According to r2SCAN+rVV10, a shorted capacitor of wurtzite Ga0.67Sc0.33N (0001) between N-ended WN(0001) electrodes (8 cation planes thick, ordered alloy with zigzag chains of the rarer cation, NiAs-type WN strained to fit the film, abrupt single-domain model, planes counted from the interface that the polarization points away from) (remark: not checked against measurements; an electrode reconstructed) has a layer-averaged cation Bader charge (cation layer 7) of 1.70 e and a layer-averaged cation Bader charge (cation layer 8) of 1.73 e. According to HSE06 on r2SCAN geometries, a Ga atom (bonded to 4 O; 2.57 Å from the defect) at interstitial H (charge +1; as a hydroxyl; nearest metals In at 2.5 Å, Ga at 2.6 Å, Ga at 2.7 Å, Zn at 2.7 Å and In at 3.0 Å) in amorphous InGaZnO4 (remark: such values missed their lab check; a learned potential made the glass) has a gallium-71 quadrupolar coupling C_Q of -19.5 MHz. According to PBEsol on HSE06 geometries, a Ga vacancy with added H (charge +1; spin moment 1 μB; 2.8 Å into the amorphous InGaZnO4 from the interface; nearest its centre are H at 0.7 Å, O at 1.5 Å and O at 1.9 Å) in a stack of amorphous InGaZnO₄ with an amorphous SiO₂ overlayer (remark: atoms' shifts narrowly missed their lab check; one small model of the interface; includes a wider rearrangement of the stack) has an initial-state contribution to the defect-induced O 1s binding-energy shift of an atom 1.5 Å from the defect's center of 0.55 eV, a defect-induced ΔEB(O 1s) (initial state, one atom 1.9 Å from the defect center, lower of 2 distinct values there) of -0.88 eV, an initial-state O 1s core-electron binding energy shift (ΔCEBE) induced by the defect on one atom lying 1.9 Å from its centre, the higher in value of 2 classes at that radius of 3.29 eV, an initial-state contribution to the defect-induced O 1s binding-energy shift of an atom 2.2 Å from the defect's center of 3.45 eV, an initial-state contribution to the defect-induced Zn 2p binding-energy shift of an atom 2.9 Å from the defect's center of 0.46 eV and an initial-state contribution to the defect-induced In 3d binding-energy shift of an atom 3.1 Å from the defect's center of 0.14 eV. According to r2SCAN, a Zn atom (bonded to 4 O; 2.28 Å from the defect) at an O vacancy holding two H (charge +2; as one H on metal and a hydroxyl; the missing O was bonded to 1 In and 3 Zn; nearest metals Zn at 1.8 Å, In at 2.0 Å, Zn at 2.4 Å, Zn at 2.4 Å and In at 3.6 Å) in amorphous multicomponent oxide with In, Ga and Zn cations in a mole ratio of 5:1:6 (remark: such values missed their lab check; a learned potential made the glass; includes a lasting rearrangement of the glass) has a ⁶⁷Zn quadrupolar coupling constant C_Q of 25.6 MHz and a quadrupole asymmetry parameter η of 0.33. According to ωB97M-V//ωB97X-D3(BJ), the gas-phase dissociation BMe(OH)2⁺ → B(OH)2⁺ + CH3 (remark: not checked against measurements) has a fragmentation energy at 0 K of 0.69 eV. At the ωB97M-V//ωB97X-D3(BJ) level, the gas-phase dissociative electron attachment e⁻ + c-C4F7 → c-C4F6⁻ + F (parent molecule: heptafluorocyclobutyl radical) (remark: not checked against measurements) shows a thermodynamic threshold energy at 0 K of 1.69 eV. According to r2SCAN+rVV10, HfO₂ (polar orthorhombic, Pca2_1) co-doped with Y on 3.12% and Gd on 3.12% of cation sites, with charge-compensating vacancies on 1.56% of the O sublattice (stress-free, Hf₃₀YGdO₆₃ SQS supercell, one configuration) has an average Born effective charge of Y of 3.99 e, an average Born effective charge of Hf of 5.17 e, an average Born effective charge of Gd of 4.00 e and an average Born effective charge of O of -2.59 e. According to B3LYP-D4/C-PCM, the intermediate in the aqueous cleavage of the Si-O bond of Si(OSiH3)2(CH3)-OSiH3 (a cluster model of a low-k organosilicate) by acid hydrolysis with H3O⁺ (3 further explicit waters, etchant at 1 mol/L, associative path; at this point: adduct) has an internuclear distance of the scissile Si–O bond to the leaving group of 2.104 Å. According to r2SCAN+rVV10, a Si dangling bond bonded to two C atoms and one N atom near the interface between nitrided SiO₂ and 4H-SiC(112̄0) (0.6 Å into the 4H-SiC from interface 1, total charge 0, reaction: Si-H + HF → Si-F + H2) (remark: one path at one site in one model; the products have a lower arrangement; not checked against measurements) has a backward barrier of 1.82 eV and an EFS − EIS of -0.62 eV. At the r2SCAN level, a hydrogen interstitial in β-silicon nitride (charge +1, atom: N with 1 H at 1.08 Å and 3 Si at 1.83 Å, 1.1 Å from the defect) shows a net Bader charge on N in the ground state of -2.13 e and a N Bader charge variation ΔQ with respect to the perfect lattice of 0.18 e. According to HISS + transition-state theory with a kT/h prefactor, host-network oxygen near the interface of a-InGa₃Zn₂O₈ covered by a-HfO₂ (0.9 Å into the amorphous HfO2 from interface 2, total charge +1, reaction: O-H → H on another O, sought towards the channel's middle) (remark: one path at one site in one model; not checked against measurements) has a zero-point-corrected log10 of the reverse reaction rate in s⁻¹ at 125 °C of 4.8 and a zero-point-corrected log10 of the reverse reaction rate in s⁻¹ at 400 °C of 8.3. According to DD-PBE0 on HSE06 geometries, a complex of a substitutional nitrogen impurity at the carbon site and a substitutional oxygen impurity at the carbon site in 4H-silicon carbide (space group P6₃mc) (4H, charge state 0, S = 1/2, hexagonal and quasi-cubic C sites, approximately Cs symmetry) (remark: this charge is never the stable one) has a summed spin population Σρ(C) of 0.17 electrons, a summed spin population Σρ(N) of 0.08 electrons, a summed spin population Σρ(O) of 0.09 electrons and a summed spin population Σρ(Si) of 0.67 electrons. At the rev-vdW-DF2 level, dissociation of adsorbed Al(CH₃)I₂ into Al(CH₃)I* and I* on Al-terminated Al₃Ta(110) (remark: this method missed its lab check) shows an intrinsic activation energy of the surface step, from the adsorbed reactant of 0.32 eV and an ETS − E(gas-phase reactant) of -1.87 eV. According to r2SCAN+rVV10, the etch step (*Si)2SiF2 + HF(g) → (*Si)SiF3 + *SiH (HF breaking the Si-Si back bond; once the site has reacted with 1 F2) on F/Si₀.₅Ge₀.₅(100)-(2×1) at a coverage of one F on each dimer atom (Si site, nearest neighbors before the step: F 1.59 Å, F 1.59 Å, Si 2.33 Å, Si 2.34 Å, bond broken: 2.34 Å, cell area: 1.22 nm²) (remark: one random arrangement of the alloy) has a change in the slab's outward dipole per simulation cell on going from the unreacted surface to the saddle point of 0.04 e Å, a Hirshfeld partial charge on the reacting fluorine in the transition state of -0.04 e, a Hirshfeld partial charge on the reacting hydrogen in the transition state of 0.08 e and a dipole change Δμ per cell along the outward surface normal (adsorbed-product state minus starting surface) of 0.00 e Å. At the PBEsol level, a random distribution of Al on the Ta sublattice of ditantalum nitride (space group P3̄m1) (18% of Ta sites, equivalent to 12.1 per 100 total lattice sites) shows a typical nearest-neighbor distance d(Al–Al) of 2.88 Å, a typical distance d(Al–N) to the closest N atom of 2.10 Å, a typical distance d(Al–Ta) to the closest Ta atom of 2.82 Å, a typical nearest-neighbor distance d(N–N) of 2.90 Å, a typical distance d(N–Ta) to the closest Ta atom of 2.14 Å and a typical nearest-neighbor distance d(Ta–Ta) of 2.91 Å. At the r2SCAN level, interfacial Al in the Ir(111)/Si₃N₄(0001) coincidence interface (beta polymorph of Si₃N₄) (area per solute 1.60 nm², supercell with 25:3 surface cells, rotation angle 30°, in-plane strains in Si₃N₄ of 3.2% and 3.2%) (remark: not checked against measurements; an idealized interface, with no sites tried inside the Si3N4; may not be fully relaxed; includes a transfer of charge that parted faces wouldn't have) shows a surface segregation energy E_seg^surf relative to substitution in bulk Ir, solute on the Si₃N₄ fracture surface (negative if bound) of 1.65 eV. At the DLPNO-CCSD(T)/CBS//B3LYP-D4 plus ωB97M-V/SMD solvation with no outer waters and a literature proton hydration energy level, the dissociation of [Si(C₆H₆O₇)(OH)₃]⁻ into [Si(C₆H₅O₇)(OH)₃]²⁻ and H⁺ in water (ligand, in any protonation state: citrate) (remark: the same calculation in ωB97M-V/SMD missed its lab check; the method's mean absolute error on like measurements is 4.4 log units) shows an acid ionization constant (pK_a) at 25 °C of 7.6. According to transition-state theory on HSE06-D3(BJ)//r2SCAN+rVV10 with a ωB97M-V cluster correction, the etch step (*O)2SiF2 + CH3F(g) → (*O)SiF3 + *OCH3 (CH3F breaking the Si-O back bond) on (0001)-oriented α-quartz (SiO₂) with surface fluorine at an areal density of 9.7 atoms/nm² (cell area 1.44 nm²) (remark: r2SCAN+rVV10 missed its lab check on barriers) has a log10 of the rate of passage through the TS in s⁻¹ per free site from the gas-phase reactant at 1 Torr and 25 °C of -44.9, a log10 of the rate of passage through the TS in s⁻¹ per free site from the gas-phase reactant at 1 Torr and 250 °C of -25.1, a log10 of the rate of passage through the TS in s⁻¹ per free site from the gas-phase reactant at 1 Torr and 600 °C of -14.3, a base-10 logarithm of the first-order rate constant in s⁻¹ for reaction of the adsorbed reactant at 25 °C of -37.5 and a base-10 logarithm of the first-order rate constant in s⁻¹ for reaction of the adsorbed reactant at 250 °C of -16.8. At the optB88-vdW//rev-vdW-DF2 level, CCO* dissociation to C2* + O* at the (211) surface of iridium (remark: the same calculation in rev-vdW-DF2 missed its lab check) shows an intrinsic activation energy of the surface step, from the adsorbed reactant of 1.70 eV. According to LDA on r2SCAN+rVV10 geometries, substitutional As on the N site at the 180° domain wall lying in the (213̄0) plane of wurtzite AlN (IDB*-type boundary kinked every 2½ cells, advancing by displacement of its kinks, defect in the 0 charge state, 82 Å² of wall per defect) (remark: not checked against measurements) has an activation energy of the single wall step that crosses the defect, taken in the easier direction of 0.735 eV, a barrier to the wall stepping through the defect in the less favorable direction of 0.755 eV, an overall migration barrier of the domain wall past the defect in the easier direction of 1.175 eV, a maximum cumulative energy rise as the domain wall passes the defect, harder direction of 1.222 eV and a domain-wall motion barrier without the defect, for the same wall area of 0.976 eV. According to rev-vdW-DF2//r2SCAN+rVV10, the etch step (*Si)SiF3 + F2(g) → *SiF + SiF4(g) (F2 breaking the last Si-Si back bond; once the site has reacted with 2 F2) on Si(111), with one F on each top Si atom (1.15 nm² cell) (remark: not checked against measurements; an adsorbed atom starts beneath the surface; other bonds change too) has a ΔE from separated reactants to adsorbed products, prior to desorption of -7.04 eV. According to PBE0-D3(BJ)//ωB97X-D3(BJ), the gas-phase dissociative ionization e⁻ + GaMe2(OSiH3) → GaMe(OSiH3)⁺ + CH3 + 2 e⁻ (remark: not checked against measurements) has a thermodynamic threshold energy at 0 K of 9.75 eV. At the PBE0-D3(BJ)//ωB97X-D3(BJ) level, the gas-phase dissociative electron attachment e⁻ + ZnMe(tBu) → ZnMe + tBu⁻ (remark: not checked against measurements) shows a thermodynamic threshold energy at 0 K of 2.61 eV. At the ωB97M-V/SMD//B3LYP-D4 with no outer waters level, the aqueous [WO₂(C₂H₄O₂)(OH)₂(H₂O)] complex (distorted octahedral, singlet, ligand bound by 1 carboxyl O, protonated at carboxyl O; ligand, in any protonation state: acetate) shows an E(HOMO) of -10.774 eV, a lowest unoccupied MO energy (orbital may be spatially diffuse) of 0.729 eV, a continuum-model energy of solvation of -133.5 kJ mol⁻¹ and a total dipole moment of 14.37 D.